the reaction CCHCH2CCCHCHC* → CCHCHCCCH2CC* + H* on Ir(211) by rev-vdW-DF2 (remark: this method missed its lab check) → intrinsic activation energy of the surface step, from the adsorbed reactant 1.03 eV
gas-phase ion-pair formation e⁻ + MeNH2 → CH3⁺ + NH2⁻ + e⁻, parent molecule: methylamine by ωB97M-V//ωB97X-D3(BJ) (remark: not checked against measurements) → thermochemical threshold at 0 K 12.65 eV
H/Si(001)-(2×1), H-covered everywhere but the reaction site, reaction H2O(g) → OH* + H* (dissociative adsorption) at neighbouring atoms of two dimers in one row (bare Si and bare Si), 2.36 nm² surface cell by HSE06-D3(BJ)//r2SCAN+rVV10 (remark: not checked against measurements) → adsorption energy before reaction (negative if bound) -0.69 eV, reaction energy relative to the separated reactants -2.78 eV
amorphous InGaZnO4, O atom (bonded to 2 In and 1 Ga; to 3 In and 1 Ga without the defect; 3.71 Å from the defect) at interstitial H (charge -1; as a hydroxyl; nearest metals In at 2.5 Å, In at 2.5 Å, In at 2.6 Å, Zn at 2.9 Å and Ga at 3.1 Å) by r2SCAN meta-GGA (remark: such values missed their lab check; a learned potential made the glass; metals trap two of the electrons, and in HSE06 such forms are almost never as stable as charge +1; includes a lasting rearrangement of the glass) → ¹⁷O quadrupole coupling constant (C_Q) 4.94 MHz, asymmetry parameter η of the electric field gradient tensor 0.76
CH3F(ads) → CH3(ads) + F(ads) on TiN(100) with mixed N/Ti termination by RPBE//rev-vdW-DF2 (remark: not checked against measurements) → reaction energy E_rxn, non-interacting separate adsorbates -1.82 eV
(101)-oriented α-cristobalite SiO2 with single ≡Si–OH groups at a surface concentration of 4.9 nm⁻², reaction O-[C3H9Si]* + MoO2Cl2 → O-MoOCl2(O[C3H9Si])* at a full inhibitor layer of (dimethylamino)trimethylsilane (bound by SiMe3(NMe2) + H* → SiC3H9* + C2H7N; 2.5 per nm²), less one molecule per cell,, 1.63 nm² supercell, gas pressure 10 Pa by transition-state theory on r2SCAN+rVV10 (remark: not checked against measurements; with estimated vibrations) → log10 of the prefactor of the reaction from the adsorbed state in s⁻¹ at 400 °C 13.2, log10(k/s⁻¹) from the adsorbed state at 400 °C -2.9
bare monoclinic ZrO2(-111), reaction Zr* + TiCl4(g) → [1 Ti in Zr's place]* + ZrCl4(g) at a top Zr atom (originally bonded to 6 O), 1.33 nm² cell by ωB97M-V//r2SCAN+rVV10 (remark: not checked against measurements) → ΔE_rxn of the conversion 0.74 eV
an isolated pair of neutral Ge and Hg atoms, lowest electronic state found, classical scattering by the repulsive part of the potential, by centre-of-mass energy by scalar-relativistic Hartree-Fock (remark: not checked against measurements) → momentum transfer cross-section σmt at a collision energy of 100 eV 4.88 Å², momentum transfer cross-section σmt at a collision energy of 300 eV 3.18 Å², momentum transfer cross-section σmt at a collision energy of 1000 eV 1.79 Å², momentum transfer cross-section σmt at a collision energy of 3000 eV 0.988 Å²
NbC (Fm-3m), Ru migration by the vacancy mechanism, on C's site, paired with a vacancy of C by RPBE on r2SCAN geometries (remark: not checked against measurements; the ideal crystal is unstable in this method) → solute–vacancy binding energy (positive = attractive) 0.04 eV
a-HfO2 with a surface OH coverage of 6.7 per nm², reaction O-H* + Hf(NMe2)4 → O-Hf(NMe2)3* + HNMe2 (Hf(NMe2)4 = tetrakis(dimethylamido)hafnium) at a full inhibitor layer of methanesulfonic acid (bound by MeSO3H + OH* → CH3SO3* + H2O; 4.2 per nm²), less one molecule per cell,, 1.19 nm² supercell by r2SCAN+rVV10 (remark: not checked against measurements; an unconfirmed saddle; one patch of a glass that a learned potential made; the reference layer relaxed to a lower form) → transition-state energy relative to the separated reactants -0.60 eV, ETS − EIS, with the adsorbed state as initial state (IS) 0.30 eV, transition-state destabilization by the inhibitor (positive if raised), inhibited minus uninhibited surface at their respective best sites 1.46 eV
Cl on O's site in amorphous In-Zn oxide (In:Zn = 2:1), mean over sites by r2SCAN meta-GGA (remark: a learned potential made the glass; not checked against measurements; the sites that gave a value needn't be typical) → ΔE_rxn of O vacancy filling (½Cl2 reference, charge 0 → +1, EF = EC, negative when favored) -2.51 eV
gaseous AuMe2(PMe3)⁻, singlet, in loosely held pieces, anion of: dimethyl(trimethylphosphine)gold by ωB97X-D3(BJ) → Hirshfeld atomic charge of Au 0.01 e
adsorbate-free Si(001)-(2×1), reaction SiH4(g) → SiH3* + H* (dissociative adsorption) at neighbouring atoms of two dimers in one row (bare Ge and bare Ge), 2.36 nm² surface cell by rev-vdW-DF2//r2SCAN+rVV10 (remark: not checked against measurements; a state with two lone dangling bonds may have a lower, spin-polarized form) → reaction energy relative to the separated reactants -1.03 eV
aqueous C7H4NO4⁻ ion, singlet, protonated at ring N; ligand, in any protonation state: dipicolinate by B3LYP-D4/C-PCM with 12 explicit outer waters → mean number of solute–H···OH₂ hydrogen bonds to the outer waters 0.0, average number of HBs accepted from the outer solvating waters 6.3
electron-attachment-induced fragmentation of vapor-phase GaClI2 into GaI2⁻ and neutral Cl by B2GP-PLYP-D3(BJ)//ωB97X-D3(BJ) (remark: not checked against measurements) → thermochemical threshold at 0 K 0.86 eV
surface step cyclo[CH(SiCl3)CHCHCHCH]* → (Cp)* + SiCl3* on the Si-terminated C54-TiSi2(111) surface by harmonic transition-state theory on rev-vdW-DF2 (remark: this method missed its lab check on barriers; a lower path, on which other bonds change too, may exist) → log10 of the forward rate constant in s⁻¹ at 200 °C 1.5, log10 of the forward rate constant in s⁻¹ at 300 °C 3.5, log10 of the forward rate constant in s⁻¹ at 400 °C 5.0, log10 γ at 300 °C, γ = reaction probability per gas-surface collision -9.0
single Mo atom adsorbed on a pseudomorphic Pd single layer on Mo(110) by transition-state theory on PBEsol with r2SCAN+rVV10's prefactor (remark: not checked against measurements; functionals disagree on its spin; the added element's arrangement is assumed) → per-path rate constant for hopping in the lowest-barrier direction at 25 °C 5.7 s⁻¹, per-path rate constant for hopping in the lowest-barrier direction at 100 °C 1200 s⁻¹, per-path rate constant for hopping in the lowest-barrier direction at 250 °C 580000 s⁻¹, per-path rate constant for hopping in the lowest-barrier direction at 400 °C 1.7e+07 s⁻¹
gaseous AlMe3(thf)⁺, doublet, cation of: trimethyl(tetrahydrofuran)aluminium by ωB97X-D3(BJ) → Hirshfeld atomic charge of Al 0.55 e, least positive Hirshfeld group charge among the methyl ligands -0.12 e, most positive net charge on a single CH3 ligand from Hirshfeld population analysis 0.23 e, Hirshfeld charge on the tetrahydrofuran ligand 0.46 e, Al Hirshfeld spin population 0.12, minimum stockholder (Hirshfeld) spin population summed over the atoms of one methyl ligand 0.05
alpha-As2Te3 (C2/m), Hf on As's site, on the 4i site with 6 Te neighbours at a mean 2.87 Å by r2SCAN+rVV10 → Bader charge of the Hf atom in charge state +1 1.80 e
amorphous In-Ga-Zn oxide (In:Ga:Zn = 10:1:1), O atom (bonded to 4 In; 3.79 Å from the defect) at interstitial H (charge -1; as a hydroxyl; nearest metals In at 2.6 Å, Zn at 2.6 Å, In at 2.7 Å, In at 2.8 Å and Zn at 2.9 Å) by LAK on r2SCAN geometries (remark: such values missed their lab check; a learned potential made the glass; it may ionize in a larger cell; metals trap two of the electrons, and in HSE06 such forms are almost never as stable as charge +1) → ¹⁷O quadrupole coupling constant (C_Q) 2.06 MHz
a-InZnO (In:Zn = 1:3), Zn atom (bonded to 5 O; 3.68 Å from the defect) at interstitial H (charge -1; as H on metal; nearest metals Zn at 1.6 Å, Zn at 1.8 Å, In at 2.2 Å, Zn at 2.6 Å and Zn at 3.4 Å) by r2SCAN meta-GGA (remark: such values missed their lab check; a learned potential made the glass; usually not the lowest form at this charge; includes a lasting rearrangement of the glass) → C_Q (e²qQ/h) of ⁶⁷Zn -15.5 MHz, asymmetry parameter η of the electric field gradient tensor 0.70
interstitial O in amorphous In-Ga-Zn-O with an In:Ga:Zn atomic ratio of 3:1:1, mean over sites, Fermi level at the conduction band minimum, against ½O2 by HSE06 (relaxed in HSE06) (remark: a learned potential made the glass; not checked against measurements, and a related check on crystals missed) → formation energy at charge 0 0.82 eV, formation energy at charge -1 0.58 eV, formation energy at charge -2 -0.47 eV
Ti substituting for Rh at the Σ3 (112)[1-10] symmetric tilt grain boundary in RhAl with the CsCl structure, area per solute atom of 0.87 nm² by DFT (PBEsol) (remark: not checked against measurements) → Rice-Wang ΔW_sep per solute, most favorable free-surface site on either side of the fracture (< 0 embrittling) -1.02 eV
clean molybdenum (110) versus OH-terminated amorphous Ta2O5 (4.7 OH/nm²), initial uptake of MoO2Cl2 after the inhibitor aniline (100 Pa; a full layer wherever it stays), p_precursor = 10 Pa by transition-state theory on optB88-vdW//r2SCAN+rVV10 (no better than guessing on published processes) (remark: r2SCAN+rVV10 missed its lab check on sticking probabilities; first steps on ideal surfaces, not a film's selectivity; one patch of a glass that a learned potential made; the limits are for a further step that takes 1 s or no time; the slab has a lower form; this approach missed its lab check on selectivity; uptake on Mo(110) may be too high) → lower limit of log10 r_uptake(Mo(110)) − log10 r_uptake(Ta2O5) at 250 °C 3.7, lower limit of log10 r_uptake(Mo(110)) − log10 r_uptake(Ta2O5) at 400 °C 3.0, lower limit of log10 r_uptake(Mo(110)) − log10 r_uptake(Ta2O5) at 550 °C 2.6, upper limit of log10 of the uptake rate on Mo(110) over that on Ta2O5 at 250 °C 20.4, upper limit of log10 of the uptake rate on Mo(110) over that on Ta2O5 at 400 °C 19.0, upper limit of log10 of the uptake rate on Mo(110) over that on Ta2O5 at 550 °C 18.1